According to DFT-HSE06, a (110)-oriented surface of V$_4$W$_5$ (I4/mmm) (13.0 Å thick) has a calculated E$_{gap}$ of 0.00 eV. At the r²SCAN+rVV10 level, a (100)-oriented surface of NbW$_2$ (Cmmm) (9.6 Å thick) shows a calculated E$_{gap}$ of 0.00 eV. At the DFT (LDA) level, a (100)-oriented surface of MoPt$_3$ (I4/mmm) (7.7 Å thick) shows a calculated E$_{gap}$ of 0.00 eV. At the HSEsol level, GdRu$_2$B$_2$ (Fddd) shows a calculated E$_{gap}$ of 0.00 eV. At the DFT-PBEsol level, the (100) surface of Ag2TlAsS4 (I222) (10.0 Å film) (remark: doubtful: the cells may differ in a second way, such as a distortion that only some of them made, so their differences needn't come from the stated change) shows a calculated E$_{gap}$ of 0.72 eV. At the DFT-r2SCAN level, a (100)-oriented surface of Pd$_7$In (I4/mmm) (5.9 Å thick) shows a calculated E$_{gap}$ of 0.00 eV. At the HISS level, the (100) surface of Zr4TiZn (Cmmm) (10.8 Å film) shows a calculated E$_{gap}$ of 0.00 eV. At the DFT-PBEsol level, a (110)-oriented surface of ordered Zr$_{0.2}$Ti$_{0.8}$Fe (P4/mmm) (4.2 Å thick) shows a calculated E$_{gap}$ of 0.00 eV.